DFT (PBE) predicts that HfV intermetallic (space group P-6m2, #187) has a lowest optical phonon at the zone centre (negative if imaginary) of 62.63 cm⁻¹.
DFT (PBE) gives SnGeSeTe (space group P4/mmm, #123) a lowest optical phonon at the zone centre (negative if imaginary) of -127.1 cm⁻¹.